First-principles data

## spinel CoNi2S4 (Fd-3m), +1.2% biaxial strain in the (001) plane
GGA-PBE results
calculated bandgap: 0.00 eV
experiment: unstrained CoNi2S4 (spinel, Fd-3m): band gap = 0 eV (metallic, no gap)

## HfZrCN (P3m1), -1.2% uniaxial strain along [1-100]
optB88-vdW results
V/N: 12.2 Å³/atom

## HgSnSe$_3$ (#156)
LDA results
N(E) within ~0.2 eV of E$_F$: 0.562 states/eV per atom

## CoAg$_2$Cu (#25), at 12 GPa
GGA-PBEsol results
N(E) within ~0.2 eV of E$_F$: 0.885 states/eV per atom
spin polarisation near the Fermi level: -64.76 %
maximum local spin moment: 1.524 μ_B

## ZnO (P42/mnm)
GGA-PBEsol results
calculated bandgap: 0.69 eV
experiment: ZnO (P63mc): band gap = 3.2 eV (300 K)

## AgCo$_3$ (#47)
GGA-PBEsol results
bulk modulus B$_0$: 180 GPa

## ZrNbGe$_2$S$_8$ (#71)
GGA-PBE results
V/N: 21.2 Å³/atom

## FeNi$_3$B$_4$ (#6), +5.4% shear strain between [010] and [001]
r²SCAN results
net magnetization: 0.19 μ_B/atom

## Sb2ScAlO6 (C2/m), on the lattice of Sb2FeAlO6
GGA-PBEsol results
mean distance to the closest neighbouring atom: 1.899 Å
⟨d⟩ from the Sc site to its 6 NNs: 1.944 Å

## molybdenum monophosphide (#187)
GGA-PBEsol results
formation energy: -0.77 eV/atom

## Pb2SnTi3O9 (P4/mmm), at 8 GPa
PBE0 results
calculated minimum direct energy gap: 3.037 eV

## Ti$_2$NbCN$_2$ (#156)
GGA-PBEsol results
lattice parameter along the a axis: 3.037 Å
unit cell dimension c: 7.442 Å
theoretical density: 6.385 g cm⁻³
mean distance to the closest neighbouring atom: 2.125 Å

## 1T-Li$_2$MnO$_2$, +1% uniaxial strain along [0001]
rigid-ion Morse (force field) results
remark: without LO-TO splitting
top zone-centre optical mode: 628 cm-1

## Th$_3$Tl$_5$ (#63)
GGA-PBEsol results
V/N: 27.5 Å³/atom

## K$_2$MnSi$_3$O$_9$ (#146)
PBE+U results
net magnetization: 0.20 μ_B/atom

## La$_4$TiCAs$_4$ (#187), at 6 GPa
optB86b-vdW results
remark: doubtful
N(E) within ~0.2 eV of E$_F$: 0.329 states/eV per atom

## In2GaAlSe6 (P-6m2)
PW91 results
V/N: 25.4 Å³/atom

## MoCo2Al (Fm-3m)
EAM (force field) results
V/N: 13.7 Å³/atom

## ScGe$_2$SbTe$_5$ (#156), -2% biaxial strain in the (0001) plane
HSE results
calculated minimum direct energy gap: 0.643 eV

## Ni$_7$Zn$_6$Ge$_2$ (#227)
GGA-PBE results
lattice parameter along the a axis: 11.51 Å
experiment: a = 11.469 Å (filled Ni2Ti type, X-ray diffraction)

## InGa3P3Sb (Pmm2), +1.2% uniaxial strain along [100]
optB88-vdW results
N(E) within ~0.2 eV of E$_F$: 0.013 states/eV per atom
E$_{strained}$ − E$_{unstrained}$: 0.996 meV/atom
σ (uniaxial, tension positive): 1.090 GPa

## Mg$_3$CoGe$_2$O$_8$ (#14)
PBE+U results
formation energy: -2.48 eV/atom

## InBiPBr, sheet, +4% biaxial strain in its plane
GGA-PBEsol results
remark: doubtful
electron affinity (EA): 5.07 eV

## B-diniobium pentoxide
r²SCAN results
⟨d⟩ from the Nb site to its 6 NNs: 2.012 Å